r²SCAN+rVV10 predicts that the (11-20) face of CaZnSi [P6<sub>3</sub>/mmc] (6.3 Å thick film) has a surface energy of 1.45 J/m2. r2SCAN gives the (001) face of W<sub>3</sub>GaAl<sub>3</sub>Ge<sub>2</sub> [C2] (13.3 Å thick film) a surface energy of 2.05 J/m2.